First-principles data

We ran r2SCAN+rVV10 on the etch step (*O)2Si(OH)2 + H2O(g) + NH3(g) → (*O)Si(OH)3 + *OH + NH3(g) (H2O breaking the Si-O back bond, with NH3 as the proton's relay; once the site has reacted with 1 H2O) on amorphous SiO₂ surface with a coverage of 4.1 OH/nm² (at the Si that starts bonded to O at 1.61, O at 1.63, O at 1.63 and O at 1.63 Å, whose 1.63 Å bond breaks, 1.45 nm² cell) (remark: one patch of a glass that a learned potential made; one site of one small amorphous model; the surface is metastable, as it has a lower form) and found that its d(Si–O) of the new bond in the product is 1.64 Å and its d(O–H) of the new bond in the product is 0.97 Å.